{"formula": "Mg substituting for Al at the Σ5 (310)[001] symmetric tilt grain boundary in L12 Al3Sc", "case": "0.95 solute atoms per nm²", "xc": "r2SCAN meta-GGA", "minimum Mg–Al separation [angstrom]": 2.77, "minimum Mg–Sc separation [angstrom]": 3.00, "grain boundary expansion relative to the clean boundary, measured along the boundary normal [angstrom]": 0.02}